DFT results

r2SCAN+rVV10 predicts that Cl4NbOZn (space group Cm, no. 8) has a total magnetic moment per atom of 0.00 μB/atom.
r2SCAN meta-GGA gives AgBr2Na (space group P4/mmm, no. 123) a total magnetic moment per atom of 0.00 μB/atom.
r2SCAN+rVV10 gives AgHgO4V (space group C2, no. 5) a total magnetic moment per atom of 0.00 μB/atom.
r2SCAN+rVV10 gives FO3Tc (space group P21/c, no. 14) a total magnetic moment per atom of 0.00 μB/atom.
r2SCAN meta-GGA predicts that Mg2Pt5Zn3 (space group Cmmm) has a total magnetic moment per atom of 0.00 μB/atom.
r2SCAN+rVV10 gives SrSbSe2Br (space group P212121) a total magnetic moment per atom of 0.00 μB/atom.
r2SCAN+rVV10 gives Ag2CdRb4Te4 (space group Amm2, no. 38) a total magnetic moment per atom of 0.00 μB/atom.
DFT (PBE) gives Y2Pd2Pb (space group P4/mbm) a total magnetic moment per atom of 0.00 μB/atom.
r2SCAN meta-GGA gives BeBr3Cs (space group R3m, no. 160) a total magnetic moment per atom of 0.00 μB/atom.
r2SCAN+rVV10 predicts that Y2WO6 (space group P2/c) has a total magnetic moment per atom of 0.00 μB/atom.
r2SCAN meta-GGA gives In2P2Sr (space group R-3m, no. 166) a total magnetic moment per atom of 0.00 μB/atom.
r2SCAN meta-GGA predicts that GeNi3Sb (space group P-6m2, no. 187) has a total magnetic moment per atom of 0.00 μB/atom.
r2SCAN meta-GGA predicts that Rb2Te (space group P63/mmc, no. 194) has a total magnetic moment per atom of 0.00 μB/atom.
HSE06 hybrid DFT predicts that PON (space group I212121) has a total magnetic moment per atom of 0.00 μB/atom.
r2SCAN meta-GGA predicts that IrN2Sr2 (space group I4/mmm, no. 139) has a total magnetic moment per atom of 0.00 μB/atom.
r2SCAN+rVV10 gives FHgO2Se (space group P21/c, no. 14) a total magnetic moment per atom of 0.00 μB/atom.
r2SCAN meta-GGA predicts that GaZnZr (space group P4/nmm, no. 129) has a total magnetic moment per atom of 0.00 μB/atom.
r2SCAN meta-GGA gives Hg2LiTl (space group Fm-3m, no. 225) a total magnetic moment per atom of 0.00 μB/atom.
rVV10 gives Al2PbTe3 (space group P-3m1, no. 164) a total magnetic moment per atom of 0.00 μB/atom.
r2SCAN meta-GGA gives TiMoSn (space group Pnma) a total magnetic moment per atom of 0.00 μB/atom.
r2SCAN meta-GGA predicts that Sr2YbTl2H2 (space group I4/mmm) has a total magnetic moment per atom of 0.00 μB/atom.
r2SCAN meta-GGA predicts that BaP2W2 (space group Amm2, no. 38) has a total magnetic moment per atom of 0.00 μB/atom.
rev-vdW-DF2 predicts that MoNbS4 (space group Pm, no. 6) has a total magnetic moment per atom of 0.00 μB/atom.
r2SCAN+rVV10 gives MgSe4Y2 (space group Fd-3m, no. 227) a total magnetic moment per atom of 0.00 μB/atom.
r2SCAN meta-GGA predicts that L12 LuPt3 (space group Pm-3m, no. 221) has a total magnetic moment per atom of 0.00 μB/atom.
r2SCAN+rVV10 predicts that BaC2N2O2 (space group R-3c, no. 167) has a total magnetic moment per atom of 0.00 μB/atom.
HSE06 hybrid DFT gives LiBO2 (space group I-42d) a total magnetic moment per atom of 0.00 μB/atom.
r2SCAN meta-GGA gives O7Rb2Si3 (space group R-3m, no. 166) a total magnetic moment per atom of 0.00 μB/atom.
r2SCAN+rVV10 gives Au2BrCl (space group P42cm, no. 101) a total magnetic moment per atom of 0.00 μB/atom.
r2SCAN meta-GGA predicts that CdMgSe4Sn (space group Pnma, no. 62) has a total magnetic moment per atom of 0.00 μB/atom.
r2SCAN+D4 predicts that NBrCl2 (space group Pmm2) has a total magnetic moment per atom of 0.00 μB/atom.
r2SCAN meta-GGA predicts that BiHgSn2F4 (space group P-1) has a total magnetic moment per atom of 0.00 μB/atom.